Calculated properties

* amorphous mixed oxide of indium, gallium and zinc in the atomic proportions 1:3:6, Ga atom (neighbours O at 1.87, 1.87, 1.94, 2.01 and 2.01 Å; nearest metal Zn at 2.87 Å), non-defective cell, melt-quench realization 7: r2SCAN ΔSCF (remark: not checked against measurements; a learned potential made the glass) core-level Ga 2p binding-energy shift (relative to its element's mean in the defect-free film) -0.22 eV
* amorphous mixed oxide of indium, gallium and zinc in the atomic proportions 1:3:2, nearest metal to an H on metal at an O vacancy holding one H (charge +1): HSE06 ΔSCF on r2SCAN geometries (remark: not checked against measurements; a learned potential made the glass; without the cell's charged background, about 0.2 eV higher per unit of positive charge; some sites include a lasting rearrangement of the glass) core-level Ga 2p binding-energy shift (relative to its element's mean in the defect-free film, mean over 18 sites where that is Ga) 0.36 eV, core-level Ga 2p binding-energy shift (relative to its element's mean in the defect-free film, lowest of 18 sites where that is Ga) -0.03 eV, core-level Ga 2p binding-energy shift (relative to its element's mean in the defect-free film, highest of 18 sites where that is Ga) 0.81 eV, core-level Ga 2p binding-energy shift (relative to its element's mean in the defect-free film, mean over the 14 sites where it's bonded to 3 O and 1 H) 0.36 eV
* amorphous InGaZnO4, Ga atom (neighbours O at 1.86, 1.90 and 1.90 Å; H at 1.54 Å; nearest metal Ga at 3.16 Å; 1.54 Å from the defect) at an O vacancy with one H 2.3 Å away (charge -1; as H on metal; the missing O was bonded to 1 In and 2 Ga; the metals nearest to the vacant site are Ga at 1.5 Å, Zn at 1.6 Å, Zn at 2.3 Å, Ga at 2.5 Å and Ga at 3.0 Å): r2SCAN ΔSCF (remark: not checked against measurements; a learned potential made the glass; metals trap two of the electrons, and in HSE06 such forms are almost never as stable as charge +1; without the cell's charged background, about 0.2 eV higher per unit of positive charge) core-level Ga 2p binding-energy shift (relative to its element's mean in the defect-free film) 0.16 eV
* am-Ga2O3, Ga atom (neighbours O at 1.83, 1.92 and 1.96 Å; H at 1.51 Å; nearest metal Ga at 2.85 Å; 1.51 Å from the defect) at interstitial H (charge -1; as H on metal; nearest metals Ga at 1.5 Å, Ga at 2.4 Å, Ga at 3.1 Å, Ga at 3.2 Å and Ga at 3.3 Å): LAK ΔSCF on r2SCAN geometries (remark: not checked against measurements; a learned potential made the glass; usually not the lowest form at this charge; without the cell's charged background, about 0.2 eV higher per unit of positive charge) core-level Ga 2p binding-energy shift (relative to its element's mean in the defect-free film) -0.56 eV
* amorphous mixed oxide of indium, gallium and zinc in the atomic proportions 1:2:1, Ga atom (neighbours O at 1.89, 1.95, 1.99 and 2.00 Å; H at 1.61 Å; nearest metal Zn at 3.04 Å; 1.61 Å from the defect) at interstitial H (charge -1; as H on metal; nearest metals Ga at 1.6 Å, Ga at 2.7 Å, Zn at 2.7 Å, Zn at 3.0 Å and Zn at 3.3 Å): HSE06 ΔSCF on r2SCAN geometries (remark: not checked against measurements; a learned potential made the glass; usually not the lowest form at this charge; without the cell's charged background, about 0.2 eV higher per unit of positive charge) core-level Ga 2p binding-energy shift (relative to its element's mean in the defect-free film) -0.79 eV
* Si3N4 on the polar faces of GaN, Ga atom (bonded to 3 N at 1.92 to 1.93 Å; 2.0 Å from the defect's centre; 5.9 Å into the GaN from the interface at the Ga face (0001) of GaN) at an N vacancy (charge +1; 6.0 Å into the GaN from the interface at the N face (000-1) of GaN) in a stack: PBEsol ΔSCF on HSE06 geometries (remark: atoms' shifts narrowly missed their lab check; one small model of the interface) core-level Ga 2p binding-energy shift (relative to the mean line inside the GaN without the defect) 0.57 eV, initial-state part of the Ga 2p shift (relative to the mean line inside the GaN without the defect) 0.97 eV, final-state (screening) part of the Ga 2p shift (relative to the mean line inside the GaN without the defect) -0.40 eV
* amorphous Ga-Zn oxide (Ga:Zn = 5:1), Ga atom (with a share of the trapped electrons; neighbours O at 1.89, 1.95, 2.01 and 2.06 Å; nearest metal Ga at 2.48 Å; 1.63 Å from the defect) at an O vacancy with one H 2.9 Å away (charge -1; as H on metal; the missing O was bonded to 3 Ga; the metals nearest to the vacant site are Ga at 1.6 Å, Ga at 1.6 Å, Ga at 2.1 Å, Ga at 3.4 Å and Ga at 3.4 Å): r2SCAN ΔSCF (remark: not checked against measurements; a learned potential made the glass; metals trap two of the electrons; without the cell's charged background, about 0.2 eV higher per unit of positive charge) core-level Ga 2p binding-energy shift (relative to its element's mean in the defect-free film) -0.71 eV
* In-Ga-O in the amorphous phase (In:Ga at. ratio 1:5), Ga atom (with a share of the trapped electrons; neighbours O at 1.87, 1.89 and 1.91 Å; nearest metal In at 2.74 Å; 1.62 Å from the defect) at an O vacancy (charge 0; the missing O was bonded to 1 In and 2 Ga; nearest metals Ga at 1.6 Å, Ga at 2.1 Å, In at 2.2 Å, Ga at 3.0 Å and Ga at 3.3 Å): r2SCAN ΔSCF (remark: not checked against measurements; a learned potential made the glass) core-level Ga 2p binding-energy shift (relative to its element's mean in the defect-free film) -0.32 eV
* SiO2 on the polar faces of GaN, Ga atom (bonded to 3 N at 1.93 to 1.99 Å and 1 O at 1.96 Å; bonded to the added O; 0.8 Å into the GaN from the interface at the Ga face (0001) of GaN) at a Ga dangling bond (backed by three N) with added O (charge -1; 0.2 Å into the GaN from the interface at the Ga face (0001) of GaN) in a stack: HSE06 ΔSCF (remark: atoms' shifts narrowly missed their lab check; one small model of the interface) core-level Ga 2p binding-energy shift (relative to the mean line inside the GaN without the defect) -0.32 eV
* HfO2 film on the GaN(0001) substrate, Ga atom (bonded to 4 N at 1.86 to 2.05 Å; 1.9 Å from the defect's centre; 1.5 Å into the GaN from the interface at the N face (000-1) of GaN) at an N dangling bond (backed by three Ga) (charge -1; 1.1 Å into the GaN from the interface at the N face (000-1) of GaN) in a stack: r2SCAN ΔSCF on HSE06 geometries (remark: atoms' shifts narrowly missed their lab check; one small model of the interface) core-level Ga 2p binding-energy shift (relative to the same atom without the defect) -0.70 eV
* amorphous In-Ga-Zn oxide (In:Ga:Zn = 2:3:1), Ga atom (with a share of the trapped electrons; neighbours O at 1.90, 1.96 and 2.01 Å; nearest metal Ga at 2.62 Å; 1.43 Å from the defect) at an O vacancy with one H 2.9 Å away (charge -1; as H on metal; the missing O was bonded to 1 In and 2 Ga; the metals nearest to the vacant site are Ga at 1.4 Å, Ga at 1.6 Å, In at 2.2 Å, Ga at 2.8 Å and Ga at 3.5 Å): HSE06 ΔSCF on r2SCAN geometries (remark: not checked against measurements; a learned potential made the glass; metals trap two of the electrons, and in HSE06 such forms are almost never as stable as charge +1; without the cell's charged background, about 0.2 eV higher per unit of positive charge) core-level Ga 2p binding-energy shift (relative to its element's mean in the defect-free film) -0.18 eV
* pseudomorphic Al0.25Ga0.75N on GaN(0001), Ga atom (bonded to 3 N at 1.96 to 2.06 Å and 1 Ga at 2.76 Å; 2.3 Å from the defect's centre; 0.9 Å into the GaN from the interface at the Ga face (0001) of GaN) at an N vacancy with added F (charge 0; 2.2 Å into the GaN from the interface at the Ga face (0001) of GaN) in a stack: r2SCAN ΔSCF on HSE06 geometries (remark: atoms' shifts narrowly missed their lab check; one small model of the interface; the alloy is an ordered stand-in) core-level Ga 2p binding-energy shift (relative to the mean line inside the GaN without the defect) -0.26 eV